Calculated properties

Compound; Symmetry; Theory; Computed band gap [eV]
Y2AlN3; Immm; B3PW91; 2.0
HfZrTiS6; P312; HSE06+D3(BJ); 1.1